Computed values

Within DFT-PBEsol, the Σ17(530)[001] STGB in fcc Al (remark: not checked against measurements) is found to have a work of separation, W$_{sep}$ of 1.86 J/m2. the reaction [Ga(H$_{2}$O)$_{6}$]³⁺ + CH$_{4}$N$_{2}$S ⇌ [Ga(CH$_{4}$N$_{2}$S)(H$_{2}$O)$_{5}$]³⁺ + H$_{2}$O in aqueous solution (ligand, in any protonation state: thiourea) was studied in r2SCAN-D4/SMD//B3LYP-D4 with no outer waters (remark: the same calculation in ωB97M-V/SMD missed its lab check; the method's mean absolute error on like measurements is 8.8 log units), where its binding constant expressed as log10 K at 25 °C equals -1.0. Ta(CH$_{2}$)(CH$_{3}$) adsorbed on the (10-12) facet of TaSi$_{2}$ with Si as the terminating layer was studied in optB88-vdW//rev-vdW-DF2 (remark: the same calculation in rev-vdW-DF2 missed its lab check), where its reaction energy of formation from solid tantalum, gaseous CH$_{4}$ and gaseous H$_{2}$ equals 0.99 eV. Within TASK on r2SCAN geometries, β-Ga$_{2}$O$_{3}$ (C2/m) with 8.33% W occupancy of the Ga sublattice (N_W = 3.2×10²¹ cm⁻³) (periodic supercell, dopant charge state q = 0, site next to 6 O, undoped r2SCAN cell parameters, site point group m, SOC not included) (remark: not checked against measurements; one dopant per cell can't show mixed charge states) is found to have a ratio of free-carrier concentration in the host bands to dopant concentration of 0.00. An In atom (bonded to 7 O; 3.90 Å from the defect) at an O vacancy (charge 0; the missing O was bonded to 1 In and 3 Zn; nearest metals In at 1.5 Å, Zn at 1.5 Å, Zn at 2.4 Å, Zn at 2.9 Å and In at 3.5 Å) in amorphous In-Ga-Zn-O (In:Ga:Zn = 5:1:6) was studied in HSE06 on r2SCAN geometries (remark: such values missed their lab check, which had only other elements; a learned potential made the glass; it may ionize in a larger cell), where its C_Q(¹¹⁵In) equals 184 MHz. Hf$_{0.25}$Zr$_{0.75}$O$_{2}$:Ge (Pca2₁, Ge on 6.25% of cation sites) (σ = 0, Zr$_{23}$Hf$_{7}$Ge$_{2}$O$_{64}$ SQS (one configuration), homogeneous P reversal through P4_2/nmc) was studied in r2SCAN+rVV10 (remark: this method missed its lab check; real films switch at far lower fields), where its theoretical intrinsic coercivity from the steepest slope of the polarization-reversal path, forward equals 8.5 MV/cm and its backward-switching intrinsic E$_{c}$, from the steepest gradient of the energy–polarization path equals 6.8 MV/cm. Within DFT-HSE06, Hf$_{0.5}$Zr$_{0.5}$O$_{2}$:Sc (Pca2₁, 12.5% cation-site substitution, 3.12% of O sites vacant for charge balance) (at zero stress, single quasirandom Hf$_{14}$Zr$_{14}$Sc$_{4}$O$_{62}$ supercell without domain walls, tensor axes: 1 long axis, 3 along P (P = 0 in fluorite)) (remark: not checked against measurements) is found to have a stiffness coefficient C11 of 320 GPa, a stiffness coefficient C22 of 397 GPa, a stiffness coefficient C33 of 408 GPa, a stiffness coefficient C23 of 129 GPa, a stiffness coefficient C13 of 93 GPa and a stiffness coefficient C12 of 124 GPa. Within harmonic transition-state theory on rev-vdW-DF2, the reaction Zn(acac)* → Zn* + acac* on Mo(110) (acac: acetylacetonate) (remark: this method missed its lab check on barriers; no saddle, as the path falls straight to the products; a reactant or product has no intact minimum) is found to have a log₁₀(k_−1/s⁻¹), reverse step, per site with θ = 1 for each reacting adsorbate, T = 300 °C of 9.7.